SrCo4In6 [Fmm2] / r2SCAN meta-GGA / density of states at the Fermi energy: 0.15 per eV per atom
Ga1 Si2 Y2 [Immm, #71] / r2SCAN meta-GGA / density of states at the Fermi energy: 0.45 per eV per atom
Ir1 Mn1 Zn4 [Cmcm, #63] / r2SCAN meta-GGA / density of states at the Fermi energy: 0.23 per eV per atom
Mg3 Pd1 [Pnma, #62] / r2SCAN meta-GGA / density of states at the Fermi energy: 0.40 per eV per atom
Ca3 Ir4 Mg7 [C2/m, #12] / r2SCAN meta-GGA / density of states at the Fermi energy: 0.28 per eV per atom
Al1 Fe3 Ge1 [R-3m, #166] / r2SCAN meta-GGA / density of states at the Fermi energy: 0.30 per eV per atom
Au3 Sb1 Sn1 [P21/m, #11] / r2SCAN+rVV10 / density of states at the Fermi energy: 0.28 per eV per atom
Au3 In1 Y4 [P4/mmm, #123] / r2SCAN meta-GGA / density of states at the Fermi energy: 0.56 per eV per atom
Hf4MnNiP2 [Pm] / r2SCAN meta-GGA / density of states at the Fermi energy: 0.41 per eV per atom
Au2 Ba3 Zn2 [Immm, #71] / r2SCAN meta-GGA / density of states at the Fermi energy: 0.67 per eV per atom
AlB2-type BaGa2 [P6/mmm] / r2SCAN meta-GGA / density of states at the Fermi energy: 0.61 per eV per atom
Ca1 La1 Se1 Te1 [R3m, #160] / r2SCAN+rVV10 / density of states at the Fermi energy: 0.46 per eV per atom
Ba3 Nb2 O9 Sc1 [P-3m1, #164] / r2SCAN meta-GGA / density of states at the Fermi energy: 0.23 per eV per atom
Al1 Hf1 Ni1 Zn1 [F-43m, #216] / r2SCAN meta-GGA / density of states at the Fermi energy: 0.34 per eV per atom
Co2 Ni1 Rh5 [I4/mmm, #139] / r2SCAN meta-GGA / density of states at the Fermi energy: 0.86 per eV per atom
Fe8 In1 Nb3 [P3m1, #156] / r2SCAN meta-GGA / density of states at the Fermi energy: 0.80 per eV per atom